DFT results

Crystal, Space group, Case, observed, Method, Remark, Result
Br₆Cs₂Np, Fm3̄m, "(111) facet, thickness t = 6.3 Å", -, DFT-HSE06, -, CBM depth below vacuum 3.80 eV
CaCrF₅, C2/c, -, -, MN15, -, net spin moment 0.43 μ_B/atom
Co12Cu3Pd, P-6m2, -, -, DFT-PBEsol, -, formation energy 0.06 eV atom⁻¹
ordered HgSe₀.₅Te₀.₅, P4̄m2, "(100) facet, thickness t = 11.2 Å", -, DFT (LDA), -, calculated direct band gap 0.272 eV
AuBiPd₂, -, "(110) slab, thickness ≈ 9 Å, Pt substituted for the outermost Au", -, HSE12s, doubtful, DOS within ~0.2 eV of E_F 0.350 states/eV per atom
Ni₂Ti₃, P4/mmm, "(110) facet, thickness t = 6.3 Å", -, DFT-HSE06, doubtful, DOS within ~0.2 eV of E_F 0.660 states/eV per atom
Ba2InGa3, Fmmm, "neutral Ga vacancy (site 2 of 2), 24-atom cell", -, DFT-r2SCAN, -, average outward displacement of the defect's nearest neighbors 0.163 Å; maximum host-atom displacement Δr_max 0.224 Å
alpha-PbO2, Pbcn, -, "PbO2 (β, P42/mnm): optical gap = 1.7 eV", DFT-HSE06, -, calculated maximum gap around the Fermi energy 0.213 eV; calculated energy separation between the highest filled and lowest empty states 0.213 eV
AuBi₆Pd, R3̄, -, -, r2SCAN+SOC, -, DOS within ~0.2 eV of E_F 0.539 states/eV per atom
Ag₈ScZn₂, C2/m, "(110) facet, thickness t = 11.9 Å", -, optPBE-vdW, -, work function Φ 4.37 eV
Ti5Re2Mo, Pmm2, -, -, HSEsol, -, calculated electronic band gap 0.00 eV
β-B₄FeO₇, -, "substitutional copper impurity at the iron site (CuFe), 1/4 substitution", -, r2SCAN+rVV10, "doubtful: the run may have ended in a false, metastable or unconverged electronic or spin state", calculated maximum gap around the Fermi energy 1.189 eV; calculated energy separation between the highest filled and lowest empty states 0.000 eV